DFT results

When VHfTaS6 (R-3, rhombohedral) (ordering with R-3 symmetry, 100% of pairs unlike) is calculated with rev-vdW-DF2, the ΔH_f is -1.28 eV/atom.

When TaTi3Co12 (Immm, orthorhombic) (under an applied pressure of 1.5 GPa) is calculated with PBEsol, the magnetic moment per atom is 0.67 μ_B/atom.